First-principles data

LDA gives TaPF (P3m1) (uniaxial ε_[1-100] = +2%, ε$_⊥$ = 0) a DOS within ~0.2 eV of E$_F$ of 0.652 states/eV per atom, an average band velocity magnitude at E$_F$ of 3.749 10⁵ m/s, a strain energy of 3.558 meV/atom and a tension-positive uniaxial stress of 3.477 GPa.